DFT results

When a film of InGaAs2 (100) [zincblende (110)] on arsenic telluride (201) is calculated with r2SCAN+rVV10 with HSE06 band edges, the valence offset (film less substrate) is 0.33 eV and the conduction offset (film less substrate) is 0.22 eV.
We ran r2SCAN+rVV10 with HSE06 band edges on a film of PtGeSe (010) on silicon carbide (100) (F-43m) and found that its valence offset (film less substrate) is 1.44 eV and its conduction offset (film less substrate) is 0.12 eV.
When P-421m AgYTe2(001) on P41212 SiO2(001) is calculated with r2SCAN+rVV10 with HSE06 band edges, the valence offset (film less substrate) is 4.01 eV and the conduction offset (film less substrate) is -2.10 eV.
We ran r2SCAN+rVV10 with HSE06 band edges on a film of MgRh2O4 (100) on strontium hafnate (010) and found that its valence offset (film less substrate) is -0.03 eV and its conduction offset (film less substrate) is -2.66 eV.